Simulation summary

DD-PBE0 predicts that O at an interstitial site in amorphous In-Ga-Zn oxide (In:Ga:Zn = 1:1:4 at. ratio) (site mean, EF set to the CBM, μ = ½E(O2)) (remark: a learned potential made the glass; not checked against measurements, and a related check on crystals missed) has a formation energy in charge state 0 of 0.92 eV and a formation energy in charge state -2 of -1.93 eV. DD-PBE0 gives substitutional N on the O site in amorphous In-Zn-O (In:Zn = 1:1) (O site originally coordinated by Zn (1.97 Å) and three In (2.17, 2.17, 2.22 Å), EF at the CBM, referenced to ½N2 and ½O2) (remark: a learned potential made the glass; not checked against measurements, and a related check on crystals missed; a single hole may be bound too weakly; one site in one model) a formation energy in charge state 0 of 5.10 eV. HSE predicts that F at an interstitial site in amorphous In-Ga-Zn oxide (In:Ga:Zn = 1:3:6 at. ratio) (fluoride site at q = -1, F–Zn bond lengths 2.06, 2.09 and 2.23 Å, EF at the CBM, referenced to ½F2) (remark: a learned potential made the glass; not checked against measurements; one site in one model) has a formation energy in charge state -1 of -3.62 eV. rev-vdW-DF2 predicts that CH2C(O)O adsorbed on Ir(111) (remark: this method missed its lab check) has a reaction energy to form it from the gases CH4, H2O and H2 of 2.28 eV.